First-principles data

compound & space group & case & method & remark & result & expt. \\
\hline
tetragonal NaGa₄ & I4/mmm & - & AM05 & without LO-TO splitting & highest phonon wavenumber at q = 0 (without LO–TO splitting) 257 cm⁻¹ & - \\
α-lithium gallate & R3̄m & uniaxial strain ε = -1% along [0001] & PBE0@PBE & - & calculated band gap 6.46 eV & unstrained LiGaO2 (orthorhombic, Pna21): band gap 5.6 eV \\
trigonal CdZnS₂ & P3m1 & uniaxial strain ε = -2.4% along [0001] & GGA-PBEsol & - & calculated direct gap Eg,dir 1.411 eV & - \\
monoclinic Sb₄Ga₄P₅As₃ & Cm & - & GGA-PBEsol & - & DOS within ~0.4 eV of EF 0.191 states/eV per atom & - \\
tetragonal RbLaSn₂O₆ & P4/mmm & - & SevenNet-l3i5 (machine-learned potential) & - & bulk modulus 145 GPa & - \\
orthorhombic Sn₂GeSiO₈ & Cmmm & under biaxial strain of +3% in the (001) plane & rigid-ion Morse (force field) & - & strain-induced change in total energy 25.78 meV per atom; avg. in-plane stress (+ = tension) 12.58 GPa & - \\
tetragonal Al₂SbAs & P4̄m2 & - & SevenNet-0 (machine-learned potential) & - & elastic stiffness coefficient c44 27.59 GPa; ν_VRH 0.327; HV (empirical estimate) 3.301 GPa; vL (polycrystal) 4.663 km s⁻¹; speed of sound (shear waves, polycrystal) 2.362 km s⁻¹; elastic-constant Debye temperature TD 264.2 K & - \\
Re₂VS₄Se₂ & - & two-dimensional structure & PET-OMat-S (machine-learned potential) & - & ΔEf -0.56 eV/atom & - \\
orthorhombic PbZrO₃ (lead zirconate) & Amm2 & under biaxial strain of -1.6% in the (001) plane & GGA-PBEsol & - & hole effective mass (harmonic mean over directions) 0.556 m0; strain-induced change in total energy 6.494 meV per atom; avg. in-plane stress (+ = tension) -4.317 GPa & - \\
tetragonal Hf₂Au & I4/mmm & under biaxial strain of +3% in the (001) plane & revPBE & - & lowest zone-center optical phonon frequency (negative if imaginary) 81.55 cm⁻¹ & - \\
tetragonal ZrTi₃O₈ & P4̄m2 & uniaxial strain ε = -0.75% along [110] & GGA-PBEsol & - & mean ε_trans 0.317 % & - \\
trigonal GaAlN₂ & P3m1 & uniaxial strain ε = -1.5% along [0001] & GGA-PBE & - & average electron effective mass 0.24 m0 & - \\